Calculated properties

We ran PBEsol on r²SCAN+rVV10 geometries on a slab model of the orthorhombic Pca21 HfO2 (101) surface (free-standing, 6 cation layers) (c-axis polarization, 36 Å² cell, 3 H2O added to each surface, 1 H⁺ relocated from the positively poled to the negatively poled surface) (remark: not checked against measurements) and found that its surface energy (mean of both faces, relative to the crystal and free H2O at 0 K) is -0.20 J m-2, its energy with respect to the bulk monoclinic (P21/c) phase and isolated H2O at 0 K is -14.7 meV per cation, its energy of the parent bulk crystal relative to the bulk monoclinic (P21/c) phase is 60.0 meV per cation and its total adsorption energy E_ads of H2O per cell, referenced to the clean film (negative = exothermic) is -9.757 eV. When gaseous Ni(NH2)2 (name: diamidonickel) is calculated with r²SCAN-D4//ωB97X-D3(BJ) (remark: the singlet is spin-contaminated, so the true gap may differ much), the singlet–triplet electronic energy gap (ES − ET) is 0.15 eV.